Calculated properties

Sc2Au2SnGe in P-4m2
functional: r2SCAN meta-GGA
elastic Debye temperature: 282.6 K

tetragonal Hf1 N2 Zr1 in No. 123
functional: DFT (PBEsol)
elastic Debye temperature: 576.1 K

cubic Cd3 S4 Zn1 in No. 215
functional: PBEsol+D3(BJ)
elastic Debye temperature: 223.2 K

monoclinic Al2 Sn2 Ti1 W1 in No. 9
functional: PET-OMAD-S (machine-learned potential)
elastic Debye temperature: 305.4 K

Sn3PbSe4 in Pm-3m
functional: PET-MAD-S 1.6 (machine-learned potential)
elastic Debye temperature: 212.3 K

Sn2SiGeO8 in Pmmm
functional: MACE-MPA-0 (machine-learned potential)
elastic Debye temperature: 629.2 K

monoclinic Mg3 O5 Zn2 in No. 12
functional: DFT (PBEsol)
elastic Debye temperature: 689.0 K

CuAu-ordered InGaSb$_{2}$ in No. 115
functional: PET-MAD-S 1.6 (machine-learned potential)
elastic Debye temperature: 215.4 K

BaMoAs2O8 in C2/m
functional: SevenNet-l3i5 (machine-learned potential)
elastic Debye temperature: 320.3 K

orthorhombic As2 In5 P2 Sb1 in No. 44
functional: DFT (PBE)
remark: doubtful
elastic Debye temperature: 241.1 K

CsRb4Ca2As3 in I4/mmm
functional: PET-MAD-S 1.6+D3(BJ) (machine-learned potential)
elastic Debye temperature: 199.8 K

trigonal Mo1 O9 Re1 W1 in No. 156
functional: MACE-MPA-0 (machine-learned potential)
elastic Debye temperature: 496.1 K

orthorhombic Al4 P1 Sb3 in No. 38
functional: DFT (PBEsol)
elastic Debye temperature: 315.2 K

orthorhombic C2 Ge1 Si3 in No. 44
functional: SevenNet-l3i5 (machine-learned potential)
elastic Debye temperature: 611.1 K

CdHgSe2 in P-4m2
functional: WC
elastic Debye temperature: 145.1 K

monoclinic Al1 As3 Ga2 In1 Sb1 in No. 8
functional: DFT (PBEsol)
remark: doubtful
elastic Debye temperature: 284.5 K